DFT results

Crystal & Space group & Case & Functional & Remark & Thermopower S with 1e+19 carriers/cm³ at 600 K [μV K⁻¹] \\
\hline
BiInTe2 & R3m & electrons & r2SCAN + SOC & The undoped crystal's own electrons and holes change the coefficient by 10 μV/K or more up to 10²⁰ per cm³ at 300 K, up to 10²⁰ at 600 K and up to 10²⁰ at 900 K, and the second set's often at heavier doping and lower temperature too. Those values, of which some even have their sign reversed, hang on the overlap, and on giving electrons and holes the same relaxation time. r2SCAN can close a real gap. HSE06 gives these bands no gap & 9 \\